Calculations on PtSe₂(0001) on top of hexagonal GaN(101̄0), coincidence cell 3 with r2SCAN+rVV10 yield a d_min (film–substrate) of 2.17 angstrom and an interface dipole of -0.0455 eV. With r2SCAN+rVV10 with HSE06 band edges, we obtain for a SnS₂(0001)/Hf₂N₂S(0001) heterostructure a valence-band edge of the film above that of the substrate of -1.82 eV and a conduction-band edge of the film above that of the substrate of -1.28 eV. With a learned potential, on a structure that the potential relaxed and DFT didn't, we obtain for HfCa₂GeO₆ (P2₁/c) a volume after relaxation with a machine-learning interatomic potential instead of DFT of 11.42 Å^3/atom, a MLFF formation energy E_form of the MLFF-optimised structure without DFT re-optimisation of -3.192 eV atom⁻¹ and an energy relative to competing phases from a machine-learning potential, on a geometry optimized with the potential but not with DFT of 34 meV atom⁻¹. With r2SCAN+rVV10 with HSE06 band edges, we obtain for a SrWO₄(112)/hexagonal CdSe(112̄0) heterostructure a valence-band edge of the film above that of the substrate of -2.34 eV and a conduction-band edge of the film above that of the substrate of 2.15 eV. With r2SCAN+rVV10, we obtain for CdTe(100) on top of Ba₂SnO₄(001) an ideal work of separation (W_sep) of 0.570 J/m², a d_min (film–substrate) of 2.20 angstrom and an interface dipole of 2.15 eV. With r2SCAN+rVV10, we obtain for NaBr(100) on top of AgInSe₂(101), coincidence cell 2 an ideal work of separation (W_sep) of 0.196 J/m², a d_min (film–substrate) of 2.86 angstrom and an interface dipole of -0.833 eV. Calculations on Sr(0001) on top of TaN(112̄0) (P6̄2m), coincidence cell 2 with r2SCAN+rVV10 yield a d_min (film–substrate) of 2.37 angstrom. With r2SCAN+rVV10, we obtain for NdPt₂(110) on top of CdF₂(110) a d_min (film–substrate) of 2.22 angstrom and an interface dipole of -1.11 eV. With r2SCAN+rVV10, we obtain for a vertical ZrSSe/PtSSe heterostructure of monolayers an interface binding energy of 14.5 meV/Å², an interlayer spacing of 3.43 angstrom and an interface dipole of 0.0924 eV. With r2SCAN+rVV10, we obtain for Fm-3m MgS(100) on I-42m Cu2ZnGeS4(001) an ideal work of separation (W_sep) of 0.864 J/m², a d_min (film–substrate) of 2.43 angstrom and an interface dipole of -0.521 eV. Calculations on Xe(100) on top of Ba₂NF(101̄4) with r2SCAN+rVV10 yield an ideal work of separation (W_sep) of 0.148 J/m², a d_min (film–substrate) of 3.60 angstrom and an interface dipole of -0.212 eV. Calculations on Fm-3m Pt(111) on R-3c InF3(0001) with r2SCAN+rVV10 yield a d_min (film–substrate) of 2.12 angstrom and an interface dipole of -0.614 eV. Calculations on F-43m ZnS(110) on I41/a SrZnF4(001), fit 2 with r2SCAN+rVV10 yield an ideal work of separation (W_sep) of 0.693 J/m², a d_min (film–substrate) of 2.03 angstrom and an interface dipole of 0.671 eV. Calculations on Fd-3m C(110) on I4/mmm Bi2O2Se(112) with r2SCAN+rVV10 yield a d_min (film–substrate) of 2.01 angstrom. Calculations on a TiO₂(112) (I4₁/amd)/Sr₂TiO₄(001) heterostructure with r2SCAN+rVV10 with HSE06 band edges yield a valence-band edge of the film above that of the substrate of -2.08 eV and a conduction-band edge of the film above that of the substrate of -2.02 eV. With r2SCAN+rVV10 with HSE06 band edges, we obtain for P63/mmc Ti(0001) on P63/mmc MoSe2(0001) (remark: this method failed a lab check: a barrier's change between two metals on one substrate) an n-type SBH of 0.699 eV and a p-type SBH of 0.703 eV.